Task: estimate the PBE0-D3(BJ) result for the gas-phase reaction MoF5(NH2) → MoF5 + NH2.
Answer: length of the Mo-N bond to the dissociating ligand before dissociation 1.913 Å, total Mayer-Wiberg bond order to the leaving ligand 1.18, reciprocal of the compliance constant of the bond that breaks 394 N/m, Q_Bader(L), L = leaving ligand, reactant geometry -0.23 e and electronic bond dissociation energy without fragment relaxation 324 kJ mol⁻¹

Task: estimate the PBE0-D3(BJ) result for the gas-phase reaction MoCl5(NH3) → MoCl5 + NH3.
Answer: length of the Mo-N bond to the dissociating ligand before dissociation 2.288 Å, total Mayer-Wiberg bond order to the leaving ligand 0.38, reciprocal of the compliance constant of the bond that breaks 114 N/m, Q_Bader(L), L = leaving ligand, reactant geometry 0.16 e and electronic bond dissociation energy without fragment relaxation 148 kJ mol⁻¹